Computed values

## PdCd2Au intermetallic [Fmmm, No. 69]
AM05 results
theoretical band-gap energy: 0.0 eV

## Nb3C2P [P63/mmc, No. 194]
DFT-PBEsol results
theoretical band-gap energy: 0.0 eV

## Hf3TiIn intermetallic [Imm2, No. 44]
DFT-r2SCAN results
theoretical band-gap energy: 0.0 eV

## VMnAl intermetallic [I4mm, No. 107]
DFT-HSE06 results
theoretical band-gap energy: 0.0 eV

## C54 TiSi2 [Fddd, No. 70], +0.8% equibiaxial strain in (100)
HSEsol results
theoretical band-gap energy: 0.0 eV
experiment: unstrained TiSi2 (face-centred orthorhombic, Fddd): band gap 0 eV (a metal, no gap)

## SrAg2PbCl6 [R-3], -0.75% uniaxial strain along [1-100]
DFT-HSE06 results
remark: doubtful: the k-points may have missed a band edge, or a crossing of bands
theoretical band-gap energy: 4.6 eV

## Hf2ZrS2Se2Te2 [C2/m, No. 12]
SCAN+rVV10 results
theoretical band-gap energy: 0.0 eV

## SbNS2F6 [C2/m], at 1 GPa
DD-PBE0 results
theoretical band-gap energy: 4.9 eV

## magnesium yttrium bismuth oxide Mg2YBiO6 [R3, No. 146]
DFT-HSE06 results
theoretical band-gap energy: 3.4 eV

## LaAu2ZnGa intermetallic [F222, No. 22]
DFT-PBEsol results
theoretical band-gap energy: 0.0 eV

## beryllium magnesium cadmium telluride BeMgCd2Te4 [Cm, No. 8]
DFT-HSE06 results
theoretical band-gap energy: 2.2 eV

## Ag2TeCl6 [R-3, No. 148]
HSE12 results
theoretical band-gap energy: 3.8 eV

## NaBeAs [P-6m2], on the lattice of NaBeP
DFT-HSE06 results
theoretical band-gap energy: 1.0 eV

## TiW2NbC4 [Pmm2]
r2SCAN+SOC results
theoretical band-gap energy: 0.0 eV

## BaCu intermetallic [R-3m, No. 166]
MS1 results
theoretical band-gap energy: 0.0 eV

## Ta4GaC2As [P-6m2, No. 187], in the Ta4SnC2As lattice
DFT (LDA) results
theoretical band-gap energy: 0.0 eV

## ordered Sn0.5Si0.5 [Amm2, No. 38]
BEEF-vdW results
theoretical band-gap energy: 0.2 eV

## B2 PdAl, +2.4% biaxial (001) strain at constant perpendicular cell length
r2SCAN+rVV10 results
theoretical band-gap energy: 0.0 eV

## TiNbAl intermetallic [P63/mmc, No. 194]
DFT-HSE06 results
theoretical band-gap energy: 0.0 eV

## ZrNb2Si2C5 [R3m, No. 160]
r2SCAN-L results
theoretical band-gap energy: 0.0 eV

## yttrium scandium oxide YScO3 [Imma, No. 74]
DFT-HSE06 results
theoretical band-gap energy: 5.2 eV
experiment: YScO3 (phase not stated): band gap 5.8 eV (film, co-sputtered on Ge)

## ordered Ge0.625Si0.375 [Cm, No. 8], +1% equibiaxial strain in (010)
DFT-r2SCAN results
theoretical band-gap energy: 0.7 eV

## SrLu2S2H4 [I4/mmm, No. 139], uniaxial [100] strain of +1%
r2SCAN0 results
theoretical band-gap energy: 2.1 eV

## LiCuInAlTe4 [I-4, No. 82], uniaxial [110] strain of +1%
DFT-PBEsol results
theoretical band-gap energy: 1.1 eV

## AgCuTlInSe4 [I-4, No. 82]
DFT-HSE06 results
theoretical band-gap energy: 0.2 eV

## YAuZnAl2 intermetallic [I4mm, No. 107]
DFT-HSE06 results
theoretical band-gap energy: 0.0 eV

## BaSrLaTaO6 [R3]
DFT-r2SCAN results
theoretical band-gap energy: 4.2 eV

## Ca3ZnO [Pm-3m]
DFT-r2SCAN results
theoretical band-gap energy: 0.0 eV

## lanthanum palladium germanide La2Pd3Ge [R-3m, No. 166]
DFT-HSE06 results
theoretical band-gap energy: 0.0 eV

## iron gallium germanide FeGaGe [F-43m, No. 216]
LDA (VWN) results
theoretical band-gap energy: 0.0 eV

## LaGa6 intermetallic [P4/mmm, No. 123]
DFT-r2SCAN results
theoretical band-gap energy: 0.0 eV

## In2BNP2 [Cm, No. 8], uniaxial [001] strain of -1.5%
DFT-HSE06 results
theoretical band-gap energy: 0.5 eV